DFT results

Q: What does DFT (r2SCAN) give for Sc4Co2Pt in R-3m?
A: The average Bader charge of Sc is 1.41 e, the average Bader charge of Co is -1.77 e and the average Bader charge of Pt is -2.10 e.